Fe₇NiAuB₈ [Pmmn] / DFT (r2SCAN) (remark: the magnetic order is undecided) / magnetization M 0.53 μB/atom
MoGaAl [I41/amd] / DFT (r2SCAN) / magnetization M 0.00 μB/atom
MgZn₂Cl₆ [P3̄1m] / r2SCAN+rVV10 / magnetization M 0.00 μB/atom
Co₃InN [Pm3̄m] / DFT (r2SCAN) / magnetization M 0.66 μB/atom